DFT results

Crystal & System & Functional & Remark & Result \\
\hline
amorphous InGaO_x (In/Ga = 1/5) & nearest metal to an H on metal at an O vacancy holding two H (charge +2) & HSE06 ΔSCF on r²SCAN geometries & not checked against measurements; a learned potential made the glass; some sites include a lasting rearrangement of the glass & 1-sigma scatter of the Ga 2p core-electron binding energy shift (ΔCEBE) across 9 sites where the atom concerned is gallium 0.25 eV \\
amorphous In-Ga-Zn oxide (In:Ga:Zn = 5:1:3) & metal with a share of the trapped electrons at an O vacancy holding one H (charge -1; with two electrons trapped on metals) & r²SCAN ΔSCF & not checked against measurements; a learned potential made the glass; most sites may ionize in a larger cell; most sites are probably less stable than at charge +1 & 1-sigma scatter of the Ga 2p core-electron binding energy shift (ΔCEBE) across 4 sites where the atom concerned is gallium 0.28 eV; 1-sigma scatter of the In 3d core-electron binding energy shift (ΔCEBE) across 30 sites where the atom concerned is indium 0.18 eV \\
amorphous Ga-Zn oxide (Ga:Zn = 5:1) & metal atom (of those within 4 Å) whose 1s level changes most at an O vacancy (charge +2) & r²SCAN ΔSCF & not checked against measurements; a learned potential made the glass; some sites include a lasting rearrangement of the glass & 1-sigma scatter of the Ga 2p core-electron binding energy shift (ΔCEBE) across 28 sites where the atom concerned is gallium 0.31 eV \\
amorphous mixed oxide of indium, gallium and zinc in the atomic proportions 3:2:1 & nearest metal to an H on metal at interstitial H (charge -1) & r²SCAN ΔSCF & not checked against measurements; a learned potential made the glass; some sites include a lasting rearrangement of the glass; most sites probably have a lower form & 1-sigma scatter of the Ga 2p core-electron binding energy shift (ΔCEBE) across 9 sites where the atom concerned is gallium 0.15 eV; 1-sigma scatter of the Zn 2p core-electron binding energy shift (ΔCEBE) across 7 sites where the atom concerned is zinc 0.20 eV \\
amorphous mixed oxide of indium, gallium and zinc in the atomic proportions 1:4:1 & nearest metal to an H on metal at interstitial H (charge -1) & HSE06 ΔSCF on r²SCAN geometries & not checked against measurements; a learned potential made the glass; some sites include a lasting rearrangement of the glass; most sites probably have a lower form & 1-sigma scatter of the Ga 2p core-electron binding energy shift (ΔCEBE) across 21 sites where the atom concerned is gallium 0.27 eV; 1-sigma scatter of the In 3d core-electron binding energy shift (ΔCEBE) across 6 sites where the atom concerned is indium 0.30 eV; 1-sigma scatter of the Zn 2p core-electron binding energy shift (ΔCEBE) across 5 sites where the atom concerned is zinc 0.32 eV \\